DFT results

Within DD-PBE0 on HSE06 geometries, the complex formed by a Zn substitutional on Ga and a Fe substitutional on Ga (Zn(Ga)–Fe(Ga)) in β-gallium sesquioxide in C2/m (charge +2, spin 3, on the Ga site with 4 O at a mean 1.84 Å and the Ga site with 6 O at a mean 2.00 Å, about C1 symmetry) (remark: the ground state is unsure) is found to have a total iron spin population of 3.63 electrons, a total gallium spin population of -0.01 electrons, a total oxygen spin population of 2.38 electrons and a total zinc spin population of 0.01 electrons.

The complex formed by a Li substitutional on Ga and a Fe substitutional on Ga (Li(Ga)–Fe(Ga)) in wurtzite gallium mononitride in P63mc (spin-5/2 center with charge -2, near-Cs symmetry) was studied in HSE06, where its total iron spin population equals 4.11 electrons, its total gallium spin population equals 0.11 electrons, its total lithium spin population equals 0.01 electrons and its total nitrogen spin population equals 0.78 electrons.